First-principles data

ZrRuCoAl (space group Imm2) by r2SCAN => Voigt–Reuss–Hill shear modulus 107.5 GPa, Hill Young's modulus EH 272.1 GPa, Poisson's ratio (Hill) 0.265, longitudinal wave speed cL in a polycrystal 6.507 km/s, transverse wave speed cT in a polycrystalline solid 3.678 km/s, θD^el 499.1 K
Pt₅Cu₇ (space group P3m1), gallium incorporated on the platinum sublattice (GaPt) (site 2 of 5), 20% Ga-doped by r2SCAN => lattice parameter a 2.693 angstrom, unit cell dimension c 25.38 angstrom, ⟨d⟩ from the doped site to its 12 NNs 2.636 angstrom, relative change in volume per atom -0.407 %
Cd2ZnSeTe2 (space group P3m1), S substituting for Te (site 3 of 4), 1 in 16 by r2SCAN => computed widest DOS gap near the Fermi level EF 0.631 eV, computed highest occupied to lowest unoccupied eigenvalue gap 0.631 eV
HfZr3Mo4Si4 (space group Pm) by r2SCAN+SOC => DOS near EF (about ±0.4 eV) 0.427 states/eV per atom
Ta₂NbV₃N₆ (space group P-6), neutral antisite niobium on the tantalum sublattice (Nb(Ta)) (site 1 of 2), cell size N_atoms = 36 by TM => DOS near EF (about ±0.4 eV) 0.266 states/eV per atom
Hf2VS2Se4 (space group Cm) by rev-vdW-DF2 => net magnetic moment μ 0.12 μB/atom
MnNi2Ga3 (space group P4/mmm), (110) surface, 3.9 Å film by r2SCAN (remark: doubtful) => net magnetic moment μ 0.61 μB/atom
half-Heusler VRuSb, iridium incorporated on the ruthenium sublattice (Ir(Ru)), 1 in every 8 substituted by PBEsol (remark: doubtful: the moment doesn't fit the electron count, so bands are partly filled on this k-mesh) => net μ_spin per cell 0.778 Bohr magnetons, highest spin magnetic moment among all atomic sites 0.133 Bohr magnetons
Rb₃RhH₆ (space group Fm-3m), (1 1 0) facet, 12.2 Å thick film by HSE06 => VBM depth below vacuum 4.53 eV
Ti₃Ru₄Al, thin (100)-oriented layer, roughly 9 Å in thickness, a {110} face of the cubic parent, outermost aluminum substituted with gallium by HSE06 => computed electronic band gap 0.00 eV
CaTi2Ir3 (space group P4/mmm), neutral Ca interstitial, 54-atom cell by r2SCAN+SOC (remark: doubtful) => DOS near EF (about ±0.4 eV) 0.481 states/eV per atom
K₅CuSb₂ (space group R-3m) by GAM => computed widest DOS gap near the Fermi level EF 0.620 eV, computed highest occupied to lowest unoccupied eigenvalue gap 0.620 eV
Ag₂InGaSe₂Te₂ (space group C2), bromine incorporated on the selenium sublattice (BrSe), 1 in every 8 substituted by PET-OMat-S (machine-learned potential) => substitution energy E_sub 0.01 eV
AlSnS₂ (space group I4/mcm), (1 0 0) facet, 15.6 Å thick film by v2-sregTM (remark: doubtful) => work function Φ 4.42 eV
MgAgZn₂Se₄ (space group I-42m), neutral argon interstitial (Arᵢ), cell size N_atoms = 32 by r2SCAN (remark: doubtful: the cells may differ in a second way, such as a distortion that only some of them made, so their differences needn't come from the stated change) => DOS near EF (about ±0.4 eV) 0.347 states/eV per atom
Hf₂MoSi₂ (space group P4/mbm), (1 0 0) facet, 6.6 Å thick film by r2SCAN => work function Φ 4.09 eV
CsCoCl3 (space group P63/mmc), Ag substituting for Co, 1 in 6 by PBEsol => lattice parameter a 7.129 angstrom, unit cell dimension c 5.925 angstrom, ⟨d⟩ from the doped site to its 6 NNs 2.645 angstrom, relative change in volume per atom 2.512 %
Ta₂MoAlN₂ (space group P2₁/m) by rev-vdW-DF2 => DOS near EF (about ±0.4 eV) 0.376 states/eV per atom
MgRh₃In₂ (space group P-3m1) by PET-OMat-S (machine-learned potential) (remark: without LO-TO splitting) => highest phonon wavenumber at q = 0 (without LO–TO splitting) 265 1/cm
Zr₂TiTe₆, neutral antisite titanium on the zirconium sublattice (TiZr) in a sheet, cell size N_atoms = 27 by HSE06 (remark: doubtful) => DOS near EF (about ±0.4 eV) 0.213 states/eV per atom
Mg₂Cd₂SeTe₃ (space group Amm2) by HSE06 => mean atomic volume 32.7 A^3/atom
Pb₄SnSe₄Te (space group R-3m) by PET-MAD-S 1.6 (machine-learned potential) => formation enthalpy -0.59 eV atom⁻¹
TiIrPdCu (space group F-43m) by TASK => computed electronic band gap 0.00 eV
Ba₂SrGe₆ (space group Immm), (1 0 0) facet, 9.3 Å thick film by PBEsol => computed electronic band gap 0.00 eV
Mg3Zn8Sn (space group P3m1), neutral H interstitial, 36-atom cell, from the pure elements by r2SCAN => formation energy E_f 0.78 eV
In₂TeMoO₈ (space group Cmmm), (0 1 0) facet, 10.4 Å thick film by r2SCAN => mean nearest-neighbour distance 1.986 angstrom, geometric slab thickness excluding atomic radii 9.274 angstrom, shortest nearest-neighbor distance 1.859 angstrom
MnCo₃Al₄ (space group P4/mmm) by PBEsol => mean atomic volume 11.5 A^3/atom
NaYO₂ (sodium yttrium oxide) (space group C2/c), neutral sodium vacancy defect (VNa) (site 2 of 2), cell size N_atoms = 32 by r2SCAN => computed widest DOS gap near the Fermi level EF 5.040 eV, computed highest occupied to lowest unoccupied eigenvalue gap 0.000 eV
In₂Te₃ (diindium tritelluride) (space group R-3c), (0001) facet, 6.7 Å thick film by r2SCAN+D3(BJ) => EA 4.91 eV
tetragonal barium yttrium tantalate, hafnium incorporated on the yttrium sublattice (HfY), 1 in every 4 substituted by HSE06 (remark: doubtful: it includes the strain energy of another functional's geometry) => substitution energy E_sub 1.35 eV
Sr3Mg2Cd2La (space group I4mm) by r2SCAN => DOS near EF (about ±0.4 eV) 0.835 states/eV per atom, excess enthalpy over a mechanical mixture of P4/mmm Sr₃Mg₄La and P4/mmm Sr₃Cd₄La 10.22 meV atom⁻¹
Y₂TiNbSi₂ (space group P-4m2) by HSE06 => DOS near EF (about ±0.4 eV) 0.472 states/eV per atom, spin polarization ratio near the Fermi energy 16.64 %, highest spin magnetic moment among all atomic sites 0.413 Bohr magnetons